{"compound": "NbC", "space_group": "No. 225", "system": "fluorine interstitial (Fᵢ), a further low-energy defect structure, host C dislodged to an off-lattice position by F taking its site, 6 Nb and 4 C around the F atom, which lies 0.42 Å from the closest ideal C site", "method": "r2SCAN meta-GGA", "nearest F–Nb separation [Å]": 2.27, "nearest F–C separation [Å]": 2.46}